formula; space group; system; method; remark; work function [eV]
Sn2Te2Se; -; Br replacing Se in a sheet, sublattice concentration 1/7; MS1; -; 4.85
LaCoSb2; P4/nmm; (101) face, 8.0 Å thick; HSE; doubtful; 4.12